With DFT-r2SCAN, we obtain for substitutional Cr on the Si site at a perfect screw dislocation in silicon [#227] (Burgers vector 1/2⟨110⟩, line along ⟨110⟩, core structure: glide set, reconstructed with a double period, one defect per 15.4 Å of line) a shortest interatomic distance to Cr at the core in charge state -1 of 2.35 Å, a net atomic charge of Cr at the dislocation core from Löwdin population analysis, charge state -1 of 0.72 e, a Hirshfeld magnetic moment of Cr at the dislocation core in charge state -1 of 3.14 μB, a separation between the most favourable binding site and the centre of the dislocation core in charge state -1 of 0.7 Å and a ΔV/V (Voronoi) of its most favorable site in the clean core (q = -1) of 4.5 %.
Calculations on Ti-doped polar orthorhombic HfO2 (Pca2₁) with Ti on 6.25% of cation sites ((001) film, 0% biaxial strain, Hf30Ti2O64 SQS cell, homogeneous polarization switching with polar and spacer layers interchanged) with r²SCAN+rVV10 (remark: this method missed its lab check; real films switch at far lower fields) yield an ideal coercive field from the steepest point of the switching energy profile, forward of 23.3 MV/cm and an intrinsic coercive field from the maximum slope of the switching path, backward of 21.6 MV/cm.
Calculations on a Ga atom (bonded to 5 O; 2.59 Å from the defect) at interstitial H (charge -1; as a hydroxyl; nearest metals Ga at 2.4 Å, Ga at 2.5 Å, Ga at 2.6 Å, Ga at 3.0 Å and In at 3.1 Å) in amorphous 1:4:1 indium-gallium-zinc oxide with DFT-r2SCAN (remark: such values missed their lab check; a learned potential made the glass; metals trap two of the electrons, and in HSE06 such forms are almost never as stable as charge +1) yield a NQCC C_Q for Ga-71 of 27.6 MHz and a quadrupole asymmetry parameter η of 0.44.
Calculations on tungsten thermal ALD on the W(110) surface by alternating W(CO)6 and CH3OH pulses (doses: 10 Pa for 2 s then 100 Pa for 10 s, with 5 s purges) with a mean-field microkinetic model on RPBE//rev-vdW-DF2 (worse than guessing on published processes) (remark: this model missed its lab check; the model has no sink for the precursor's carbon, so any that stays limits growth; saturation is unsure, as dense layers rebuild the surface; no growth of W, with solid WC favoured; that may be false, as this functional puts deposition too far uphill) yield a net W growth per cycle at 100 °C of 0.00 atoms/nm².
With r²SCAN+rVV10//rev-vdW-DF2, we obtain for the reaction Ni(EtCp)2* → Ni(EtCp)* + (EtCp)* on Ni/Si-terminated NiSi(111) precovered with 3.9 I per nm² (1.54 nm² surface supercell) (remark: the same calculation in rev-vdW-DF2 missed its lab check on clean surfaces' barriers; the barrier may be too high, as the path starts above the reactants' lowest state; the clean surface's value is doubtful) a transition-state energy relative to that on the clean surface, both referenced to the gas phase of 1.17 eV.
With LAK on r²SCAN geometries, we obtain for an O atom (of a hydroxyl; neighbours Zn at 2.00 Å (which has 4 O), Zn at 2.00 Å (4 O), Zn at 2.20 Å (3 O); H at 0.994 Å; 0.99 Å from the defect) at interstitial H (charge -1; as a hydroxyl; nearest metals Zn at 2.3 Å, Zn at 2.3 Å, Zn at 2.4 Å, Zn at 2.6 Å and Zn at 2.9 Å) in Ga-Zn-O in the amorphous phase (Ga:Zn at. ratio 1:5) (remark: such values missed their lab check; a learned potential made the glass; it may ionize in a larger cell; metals trap two of the electrons, and in HSE06 such forms are almost never as stable as charge +1; includes a lasting rearrangement of the glass) a nuclear quadrupole coupling constant C_Q of ¹⁷O of -5.10 MHz and a quadrupole asymmetry parameter η of 0.12.
Calculations on the (F_i + V_Ca) complex in calcium fluoride [#225] (global-minimum configuration found for each charge state) with DD-r²SCAN (remark: not checked against measurements) yield a relaxation volume in charge state -1 with the Fermi level at the valence band maximum of 14.3 Å^3, a relaxation volume in charge state -1 with the Fermi level at the conduction band minimum of 3.0 Å^3, a linear strain dependence of the formation energy under in-plane biaxial tension on (001), defect charge -1, Fermi level pinned at the valence band edge of -121 meV/%, a strain derivative of the defect formation energy for uniaxial stress along [110] (tensile strain positive), charge state -1, EF at the VBM, minimum over defect orientations of -50 meV/% and a formation energy change per unit tensile strain under [110] uniaxial stress, highest value over orientations, q = -1, EF at the valence band maximum of -17 meV/%.
With rev-vdW-DF2, we obtain for the band of the bend of OH bonded to Hf (mixed with the bend of OH bonded to Hf and Si; one mode per cell) at the reacting site after the step Hf-O-H* + Hf(NMe2)4 → Hf-O-Hf(NMe2)3* + HNMe2 (earlier: HfCl4 binds at O-H and loses Cl as HCl, then H2O replaces the grafted group's Cl with OH, releasing HCl (three times)) on alpha-cristobalite SiO2 (101) surface carrying 4.9 × 10¹⁴ single silanols/cm² (1.6 nm² supercell) (remark: such values missed their lab check in r2SCAN+rVV10; the product may have lower forms; less sure, as it couples to atoms that were held) a wave number (harmonic) of 559 cm^-1.
Calculations on a Zn atom (bonded to 3 O; 3.01 Å from the defect) at an O vacancy holding one H (charge -1; as H on metal; the missing O was bonded to 1 In, 1 Ga and 2 Zn; nearest metals In at 1.7 Å, Zn at 2.1 Å, Zn at 2.2 Å, Ga at 2.6 Å and Ga at 3.5 Å) in amorphous 1:1:2 indium-gallium-zinc oxide with DFT-r2SCAN (remark: not checked against measurements; a learned potential made the glass; metals trap two of the electrons, and in HSE06 such forms are almost never as stable as charge +1; without the cell's charged background, about 0.2 eV higher per unit of positive charge; with the core hole its sign may differ) yield an initial-state ΔBE(Zn 1s) vs. the Zn mean in the defect-free film of 0.55 eV and a Zn 1s BE shift (initial state only, same atom, defective minus pristine) of -0.31 eV.
With r²SCAN molecular dynamics, we obtain for the recoil ejection of N from the surface of initially bare Mo(100), then modified (added N: 2.5 per nm²) (kick along the outward normal to the N atom, which has 5 N-Mo bonds to the surface and is outermost, 0.79 nm² cell at 0 K) (remark: this method missed its lab check on differences between elements' cohesive energies; r2SCAN probably overstates the slab's magnetism; from the kinematics of one elastic head-on hit from behind, so not a sputtering threshold) an incident He ion energy Ei at which T_max reaches the recoil threshold of 11.2 eV, an incident Ne ion energy Ei at which T_max reaches the recoil threshold of 8.03 eV, an incident Ar ion energy Ei at which T_max reaches the recoil threshold of 10.1 eV, an incident Kr ion energy Ei at which T_max reaches the recoil threshold of 15.8 eV, an incident Xe ion energy Ei at which T_max reaches the recoil threshold of 22.3 eV and an electron energy at which the maximum energy transfer T_max equals the threshold recoil energy of 47.4 keV.
With HISS, we obtain for the (V_Ga + Be_Ga) complex in gallium nitride (total magnetization (μB): 2 for q = +2, 1 for q = +1) (remark: the same atoms are lower as another defect) a mass-weighted lattice relaxation ΔQ between the +2 and +1 charge states of 1.95 amu^½ Å and a largest atomic displacement between the +2 and +1 charge states of 0.16 Å.
Calculations on Be_C in 4H-silicon carbide (4H polytype, charge +3, spin 1/2, on the quasi-cubic site of C, about C1 symmetry, nucleus: Si with 4 C at 1.87 to 1.89 Å, 3.07 Å from the atom with the most spin) with r²SCAN on HSE06 geometries (remark: the isotropic part lacks core polarization) yield an isotropic hyperfine interaction with the ²⁹Si nucleus of -34.3 MHz and a ²⁹Si anisotropic HFCC A_aniso (A∥ = A_iso + 2A_aniso) of -0.89 MHz.
Calculations on the (H_i + W_Hf) complex in monoclinic hafnium oxide (total magnetic moment 2 μB for q = -1 and 1 μB for q = -2, metastable configuration at q = -2) with HISS (remark: from an extrapolated curve; such barriers missed their lab check, and real ones can be far lower) yield a Marcus barrier for electron capture in charge state -1 of 0.22 eV.
With r²SCAN molecular dynamics, we obtain for the tellurium recoil atom in antimony telluride (tetradymite-type host, struck atom bonded to 6 Sb, 140-atom supercell, 0 K, lattice from r2SCAN+rVV10, kick about 3° from [0001], 48° from a neighbour bond, straight-line path 2.4 Å from the Sb atom 2.1 Å ahead) (remark: not checked against measurements) a TDE for any surviving defect of 10.4 eV and a displacement threshold energy Ed for creating a Frenkel pair of any atom of 10.4 eV.
With HISS + transition-state theory with r²SCAN prefactors, we obtain for H_i defect in amorphous In-Zn oxide, cation ratio In:Zn = 2:1 (168-atom model no. 6) (remark: a learned potential made the glass; the activation energy is too high, to judge by measurements; corrected for the glass's own relaxation) a log10 of the diffusion pre-exponential factor D0 in cm²/s, charge state +1, 100 to 400 °C of -1.6.
Calculations on As_Ti at the unstable stacking fault along the 1/3[-12-10] slip path on (10-10) in titanium [#194] with DFT-r2SCAN (remark: not checked against measurements; this method probably overstates the magnetism) yield a segregation energy at the site closest to the fault plane (negative = bound) of 0.288 eV and a segregation energy at the lowest-energy site near the fault (negative = bound) of -0.435 eV.
Calculations on an ordered alloy formed by replacing 1 out of every 16 Cu atoms with As in copper [#225] (charge-neutral Cu15As supercell (Im-3m) under uniaxial tensile stress along [110]) with DFT-r2SCAN yield a transverse strain along [001] at 10% tensile strain of -10.0 %.
With DFT-PBEsol, we obtain for the band of the antisymmetric N-H stretch of NH2 bonded to Si (one mode per cell) at the reacting site before the step N-H* + N-HfCl3* → (N)2HfCl2* + HCl (earlier: HfCl4 binds at N-H and loses Cl as HCl) on β-Si3N4(0001) with 6.0 NH2/nm² and 6.0 NH/nm² (1.5 nm² supercell) (remark: not checked against measurements; rough, from few k-points) an integrated IR absorption intensity per cell, summed over both in-plane polarisations of 32 km/mol.
Calculations on the first transition state in the aqueous cleavage of the Si-C bond of Si(OH)F2-CH2SiH3 (a cluster model of SiC or SiCO) by water (helped by ethylenediamine) (3 further explicit waters, etchant at 1 mol/L, associative path; at this point: Si-O forms and H transfer) with B3LYP-D4/C-PCM yield a d(Si–C) for the bond to the leaving group of 1.837 Å, a magnitude of the imaginary frequency ν‡ of 58 cm^-1, an incipient Si–O bond length of 2.578 Å and an angle between the forming bond and the leaving-group bond of 83 °.
Calculations on RuO4 adsorbed on Ru(10-15) precovered with 8.9 CO per nm² (1.35 nm² cell) with rev-vdW-DF2 (remark: the layer rearranges into a higher form than its reference, and a lower one may exist; the search may have missed a lower arrangement of the layer) yield a minimum Ru(ads)-Ru(surf) bond distance of 2.61 Å, a minimum bond length from adsorbed-species oxygen to surface ruthenium of 1.86 Å and a length of the longest Ru-O bond within the adsorbed species of 2.10 Å.
Calculations on a rocksalt (RS) Al0.67Sc0.33N supercell with substitutional doping of 8.33 Hf per 100 cations and 8.33 C per 100 anions (zero pressure, one Al28Sc16Hf4C4N44 SQS) with HSE06 on r²SCAN+rVV10 geometries (remark: this method missed its lab check) yield a calculated energy band gap (counting any defect levels) of 1.57 eV.
Calculations on the gas-phase ligand exchange NbH2F3 + SiH4 → NbH3F2 + SiH3F with PW6B95-D3(BJ)//ωB97X-D3(BJ) (remark: not checked against measurements) yield an enthalpy of reaction at 298 K of 4.5 kJ mol⁻¹.
Calculations on an O atom (bonded to 1 In and 2 Ga; 3.15 Å from the defect) at an O vacancy (charge +2; the missing O was bonded to 3 Ga; nearest metals Ga at 2.2 Å, Ga at 2.5 Å, Ga at 2.6 Å, Ga at 2.8 Å and Ga at 3.1 Å) in In-Ga-O in the amorphous phase (In:Ga at. ratio 2:1) with LAK on r²SCAN geometries (remark: such values missed their lab check; a learned potential made the glass; the structure isn't a minimum in HSE06) yield a nuclear quadrupole coupling constant C_Q of ¹⁷O of 4.18 MHz.
Calculations on an O atom (of a hydroxyl; neighbours In at 2.09 Å (which has 5 O), In at 2.17 Å (6 O); H at 0.980 Å; 0.98 Å from the defect) at interstitial H (charge +1; as a hydroxyl; nearest metals Zn at 2.3 Å, In at 2.6 Å, In at 2.8 Å, In at 2.9 Å and Zn at 3.2 Å) in In-Zn-O in the amorphous phase (In:Zn at. ratio 1:2) (1 eV broadening, energies calibrated against the measured ZnO peak) with LAK with a full core hole on r²SCAN geometries (remark: not checked against measurements; a learned potential made the glass) yield an O K-edge XAS peak cross-section (1st of 2 peaks) of 1.00 Mb and a peak absorption cross section at the oxygen K edge (2nd peak out of 2) of 1.23 Mb.
With PBEsol + non-self-consistent spin-orbit coupling on rescaled r²SCAN geometries, we obtain for a free-standing wire, 1.32 nm across and running along [100], of zirconium disilicide [#63] (30-atom Zr10Si20 repeat unit, axial transport at 300 K) (remark: not checked against measurements; partly reconstructed from the ideal cut) a ballistic conductance of 3.73 G₀, a ballistic conductance per unit cross-sectional area of 0.216 ×10¹⁵ S/m², a ballistic G/A as a fraction of the bulk value of 0.636 and a σ/σ_bulk in the constant relaxation time approximation with τ = τ_bulk of 0.251.
Calculations on cadmium telluride [#216] (under uniaxial compression along [111], all other stress components relaxed) with RPBE yield a compressive Cauchy stress at a compressive strain of 24% of 8.17 GPa.
Calculations on a C atom (bonded to H, C and Co, and to 2 Rh of the surface) of intact adsorbed dicobalt hexacarbonyl tert-butylacetylene on clean Rh(111) (areal coverage of 1.01 per square nanometer) with r²SCAN ΔSCF on r²SCAN+rVV10 geometries (remark: not checked against measurements; partly dissociated, with a bond stretched by over 18%; at best metastable, as a reacted form is lower) yield a core-level C 1s binding-energy shift (relative to C bonded to H, C and 2 Co in gaseous CCTBA, after adding the adsorbate-free surface's work function) of -1.07 eV, an initial-state part of the C 1s shift (relative to C bonded to H, C and 2 Co in gaseous CCTBA, after adding the adsorbate-free surface's work function) of 1.23 eV and a final-state (screening) part of the C 1s shift (relative to C bonded to H, C and 2 Co in gaseous CCTBA, after adding the adsorbate-free surface's work function) of -2.30 eV.
Calculations on the fourth intermediate in the aqueous cleavage of the Si-O bond of SiF3-OSiH3 (a cluster model of SiO2) by H3PO4 (2 further explicit waters, etchant at 1 mol/L, associative path; at this point: adduct) with B3LYP-D4/C-PCM yield a d(Si–O) for the bond to the leaving group of 1.944 Å.
With DFT-r2SCAN, we obtain for an O atom (bonded to 3 Ga; 3.54 Å from the defect) at an O vacancy holding two H (charge 0; as two H on metals; the missing O was bonded to 3 Ga; nearest metals Ga at 1.7 Å, Ga at 1.9 Å, Ga at 2.3 Å, Ga at 3.3 Å and Ga at 3.4 Å) in Ga-Zn-O in the amorphous phase (Ga:Zn at. ratio 5:1) (remark: such values missed their lab check; a learned potential made the glass) a nuclear quadrupole coupling constant C_Q of ¹⁷O of 4.51 MHz and a quadrupole asymmetry parameter η of 0.43.
With DD-PBE0 on HSE06 geometries, we obtain for the (Hf_Zr + F_O) complex in monoclinic zirconia [#14] (charge 0, spin 1/2, on the O site with 3 Zr at a mean 2.09 Å, about C1 symmetry, nucleus: Zr with 7 O at 2.09 to 2.28 Å, 3.37 Å from the atom with the most spin) (remark: hardly checked against measurements for such a metal; much of the isotropic part may be the PAW potential's error; the isotropic part is numerically unsure by about 3 MHz; the orbital term is left out, and may be large; the isotropic part lacks core polarization) a ⁹¹Zr isotropic hyperfine coupling constant of 23.7 MHz.
Calculations on N on O's site in alpha-quartz GeO2 [P3121] (net spin 2 μB at charge +1 and 1 μB at charge 0) with r²SCAN + one-dimensional multiphonon theory with HSE06 coupling (remark: the same atoms are lower as another defect; from an extrapolated curve; other routes probably dominate; depends on where the coupling is taken; such values missed their lab check badly, and real capture can be far faster) yield a σn (direct multiphonon, 300 K, q = +1) of 6e-20 cm².
Calculations on SiCl4_ad on the CoSi(100) facet terminated by both Co and Si and already bearing PF3 at a surface density of 3.4 nm⁻² (1.17 nm² surface supercell) with rev-vdW-DF2 yield a minimum bond length from adsorbed-species chlorine to surface cobalt of 2.41 Å and a length of the longest Cl-Si bond within the adsorbed species of 2.10 Å.